Simulation summary

NbPtS4 (P-3m1), Sb substituting for S (next to 3 Nb), 1 in 16 by r²SCAN (remark: doubtful: it includes the strain energy of another functional's geometry) → substitution energy E_sub 1.94 eV
ordered Hf0.5Zr0.5IrSn (Pmn2_1) by r²SCAN → formation energy from the elements -0.63 eV/atom
AlZn3Ca2 (P6_3/mmc) by GGA-PBEsol → formation energy from the elements -0.31 eV/atom
Co3Mn (100) (I4/mmm), 6.9 Å slab by HSE → computed bandgap energy 0.00 eV